Simulation summary

binary-encounter-Bethe (BEB) theory on G0W0 levels//ωB97X-D3(BJ) predicts that gaseous Co(MeCp)2 (name: bis(methylcyclopentadienyl)cobalt) (remark: not checked against measurements) has a ⟨σ_ion v⟩ for Maxwellian electrons at kT_e = 2 eV of 1.9e-15 m³/s, a ⟨σ_ion v⟩ for Maxwellian electrons at kT_e = 3 eV of 1.1e-14 m³/s, a ⟨σ_ion v⟩ for Maxwellian electrons at kT_e = 5 eV of 5.5e-14 m³/s and a ⟨σ_ion v⟩ for Maxwellian electrons at kT_e = 10 eV of 2.5e-13 m³/s.
binary-encounter-Bethe (BEB) theory on G0W0 levels//ωB97X-D3(BJ) gives gaseous IrO2Br2 (name: dibromodioxoiridium) (remark: not checked against measurements) a ⟨σ_ion v⟩ for Maxwellian electrons at kT_e = 2 eV of 3.6e-16 m³/s, a ⟨σ_ion v⟩ for Maxwellian electrons at kT_e = 3 eV of 3.1e-15 m³/s, a ⟨σ_ion v⟩ for Maxwellian electrons at kT_e = 5 eV of 2.1e-14 m³/s and a ⟨σ_ion v⟩ for Maxwellian electrons at kT_e = 10 eV of 1.1e-13 m³/s.
binary-encounter-Bethe (BEB) theory on G0W0 levels//ωB97X-D3(BJ) gives gaseous NFBr2 (name: dibromofluoroamine) (remark: not checked against measurements) a ⟨σ_ion v⟩ for Maxwellian electrons at kT_e = 2 eV of 2.4e-16 m³/s, a ⟨σ_ion v⟩ for Maxwellian electrons at kT_e = 3 eV of 2.1e-15 m³/s, a ⟨σ_ion v⟩ for Maxwellian electrons at kT_e = 5 eV of 1.4e-14 m³/s and a ⟨σ_ion v⟩ for Maxwellian electrons at kT_e = 10 eV of 7.5e-14 m³/s.
binary-encounter-Bethe (BEB) theory on G0W0 levels//ωB97X-D3(BJ) predicts that gaseous Ti(OiPr)2 (name: diisopropoxotitanium) (remark: not checked against measurements) has a ⟨σ_ion v⟩ for Maxwellian electrons at kT_e = 2 eV of 1.1e-15 m³/s, a ⟨σ_ion v⟩ for Maxwellian electrons at kT_e = 3 eV of 6.5e-15 m³/s, a ⟨σ_ion v⟩ for Maxwellian electrons at kT_e = 5 eV of 3.7e-14 m³/s and a ⟨σ_ion v⟩ for Maxwellian electrons at kT_e = 10 eV of 1.8e-13 m³/s.
binary-encounter-Bethe (BEB) theory on G0W0 levels//ωB97X-D3(BJ) predicts that gaseous CrO2(NMe2)2 (name: bis(dimethylamido)dioxochromium) (remark: not checked against measurements) has a ⟨σ_ion v⟩ for Maxwellian electrons at kT_e = 2 eV of 6e-16 m³/s, a ⟨σ_ion v⟩ for Maxwellian electrons at kT_e = 3 eV of 4.5e-15 m³/s, a ⟨σ_ion v⟩ for Maxwellian electrons at kT_e = 5 eV of 2.9e-14 m³/s and a ⟨σ_ion v⟩ for Maxwellian electrons at kT_e = 10 eV of 1.5e-13 m³/s.
binary-encounter-Bethe (BEB) theory on G0W0 levels//ωB97X-D3(BJ) predicts that gaseous BCl3(py) (name: trichloro(pyridine)boron) (remark: not checked against measurements) has a ⟨σ_ion v⟩ for Maxwellian electrons at kT_e = 2 eV of 5.9e-16 m³/s, a ⟨σ_ion v⟩ for Maxwellian electrons at kT_e = 3 eV of 5.1e-15 m³/s, a ⟨σ_ion v⟩ for Maxwellian electrons at kT_e = 5 eV of 3.4e-14 m³/s and a ⟨σ_ion v⟩ for Maxwellian electrons at kT_e = 10 eV of 1.8e-13 m³/s.
binary-encounter-Bethe (BEB) theory on G0W0 levels//ωB97X-D3(BJ) predicts that gaseous SiMe2(SMe) (name: (methanethiolato)dimethylsilicon) (remark: not checked against measurements) has a ⟨σ_ion v⟩ for Maxwellian electrons at kT_e = 2 eV of 9e-16 m³/s, a ⟨σ_ion v⟩ for Maxwellian electrons at kT_e = 3 eV of 5.6e-15 m³/s, a ⟨σ_ion v⟩ for Maxwellian electrons at kT_e = 5 eV of 3e-14 m³/s and a ⟨σ_ion v⟩ for Maxwellian electrons at kT_e = 10 eV of 1.4e-13 m³/s.
binary-encounter-Bethe (BEB) theory on G0W0 levels//ωB97X-D3(BJ) gives gaseous ReF (name: rhenium monofluoride) (remark: not checked against measurements; a ground state's spin is unsure) a ⟨σ_ion v⟩ for Maxwellian electrons at kT_e = 2 eV of 6.7e-16 m³/s, a ⟨σ_ion v⟩ for Maxwellian electrons at kT_e = 3 eV of 3.7e-15 m³/s, a ⟨σ_ion v⟩ for Maxwellian electrons at kT_e = 5 eV of 1.7e-14 m³/s and a ⟨σ_ion v⟩ for Maxwellian electrons at kT_e = 10 eV of 6.8e-14 m³/s.
binary-encounter-Bethe (BEB) theory on G0W0 levels//ωB97X-D3(BJ) predicts that gaseous GaH3(thf) (name: trihydrido(tetrahydrofuran)gallium) (remark: not checked against measurements) has a ⟨σ_ion v⟩ for Maxwellian electrons at kT_e = 2 eV of 3.6e-16 m³/s, a ⟨σ_ion v⟩ for Maxwellian electrons at kT_e = 3 eV of 3e-15 m³/s, a ⟨σ_ion v⟩ for Maxwellian electrons at kT_e = 5 eV of 2.1e-14 m³/s and a ⟨σ_ion v⟩ for Maxwellian electrons at kT_e = 10 eV of 1.1e-13 m³/s.
binary-encounter-Bethe (BEB) theory on G0W0 levels//ωB97X-D3(BJ) gives gaseous Nb(NMe2)2 (name: bis(dimethylamido)niobium) (remark: not checked against measurements) a ⟨σ_ion v⟩ for Maxwellian electrons at kT_e = 2 eV of 3e-15 m³/s, a ⟨σ_ion v⟩ for Maxwellian electrons at kT_e = 3 eV of 1.3e-14 m³/s, a ⟨σ_ion v⟩ for Maxwellian electrons at kT_e = 5 eV of 5.5e-14 m³/s and a ⟨σ_ion v⟩ for Maxwellian electrons at kT_e = 10 eV of 2.1e-13 m³/s.
binary-encounter-Bethe (BEB) theory on Hartree-Fock orbitals with an ωB97M-V threshold predicts that gaseous IrO2F (name: fluorodioxoiridium) (remark: not checked against measurements; its ionization threshold is unsure) has a ⟨σ_ion v⟩ for Maxwellian electrons at kT_e = 2 eV of 5.1e-17 m³/s, a ⟨σ_ion v⟩ for Maxwellian electrons at kT_e = 3 eV of 5.7e-16 m³/s and a ⟨σ_ion v⟩ for Maxwellian electrons at kT_e = 5 eV of 5.1e-15 m³/s.
binary-encounter-Bethe (BEB) theory on G0W0 levels//ωB97X-D3(BJ) predicts that gaseous GaMe(NMe2) (name: (dimethylamido)(methyl)gallium) (remark: not checked against measurements) has a ⟨σ_ion v⟩ for Maxwellian electrons at kT_e = 2 eV of 8e-16 m³/s, a ⟨σ_ion v⟩ for Maxwellian electrons at kT_e = 3 eV of 4.7e-15 m³/s, a ⟨σ_ion v⟩ for Maxwellian electrons at kT_e = 5 eV of 2.5e-14 m³/s and a ⟨σ_ion v⟩ for Maxwellian electrons at kT_e = 10 eV of 1.2e-13 m³/s.
binary-encounter-Bethe (BEB) theory on G0W0 levels//ωB97X-D3(BJ) predicts that gaseous Rh(CO)(PMe3) (name: carbonyl(trimethylphosphine)rhodium) (remark: not checked against measurements) has a ⟨σ_ion v⟩ for Maxwellian electrons at kT_e = 2 eV of 1.8e-15 m³/s, a ⟨σ_ion v⟩ for Maxwellian electrons at kT_e = 3 eV of 9.7e-15 m³/s, a ⟨σ_ion v⟩ for Maxwellian electrons at kT_e = 5 eV of 4.6e-14 m³/s and a ⟨σ_ion v⟩ for Maxwellian electrons at kT_e = 10 eV of 2e-13 m³/s.
binary-encounter-Bethe (BEB) theory on Hartree-Fock orbitals with an ωB97M-V threshold gives gaseous Co(SiH3)(CO)2 (name: dicarbonyl(silyl)cobalt) (remark: not checked against measurements; its ionization threshold is unsure; a ground state's spin is unsure) a ⟨σ_ion v⟩ for Maxwellian electrons at kT_e = 2 eV of 5.5e-16 m³/s, a ⟨σ_ion v⟩ for Maxwellian electrons at kT_e = 3 eV of 3.5e-15 m³/s and a ⟨σ_ion v⟩ for Maxwellian electrons at kT_e = 5 eV of 1.9e-14 m³/s.
binary-encounter-Bethe (BEB) theory on Hartree-Fock orbitals with an ωB97M-V threshold predicts that gaseous Pt(OH)(dmap) (name: (1-dimethylamino-2-propoxo)(hydroxo)platinum) (remark: not checked against measurements) has a ⟨σ_ion v⟩ for Maxwellian electrons at kT_e = 2 eV of 6.4e-16 m³/s, a ⟨σ_ion v⟩ for Maxwellian electrons at kT_e = 3 eV of 4.5e-15 m³/s, a ⟨σ_ion v⟩ for Maxwellian electrons at kT_e = 5 eV of 2.8e-14 m³/s and a ⟨σ_ion v⟩ for Maxwellian electrons at kT_e = 10 eV of 1.5e-13 m³/s.
binary-encounter-Bethe (BEB) theory on G0W0 levels//ωB97X-D3(BJ) predicts that gaseous InCl(NH2)2 (name: diamidochloroindium) (remark: not checked against measurements) has a ⟨σ_ion v⟩ for Maxwellian electrons at kT_e = 2 eV of 3.6e-16 m³/s, a ⟨σ_ion v⟩ for Maxwellian electrons at kT_e = 3 eV of 3e-15 m³/s, a ⟨σ_ion v⟩ for Maxwellian electrons at kT_e = 5 eV of 1.9e-14 m³/s and a ⟨σ_ion v⟩ for Maxwellian electrons at kT_e = 10 eV of 9.4e-14 m³/s.